Computed values

Q: What does LDA give for a freestanding sheet of WSeTe (bilayer, 180° twist, Te on top of W) (remark: doubtful)?
A: The electron affinity is 4.43 eV.

Experiment gives CuGaO2 (phase not stated) an optical gap of 3.6 eV (direct absorption edge, at F and L points).
Q: What does HSE06 give for 2H-CuGaO2 (space group P6_3/mmc)?
A: The theoretical VBM–CBM gap is 2.47 eV.